First-principles data

- cubic RhRuMn2 in Fm-3m, #225: r²SCAN formation energy per atom -0.25 eV/atom
- Sr2LaTa3O11 in Immm: HSE06 formation energy per atom -3.21 eV/atom
- orthorhombic SnTlPtEu in Cmc21, #36: r²SCAN formation energy per atom -0.69 eV/atom
- monoclinic FeBaSiO4 in P21, #4: r2SCAN+U formation energy per atom -2.77 eV/atom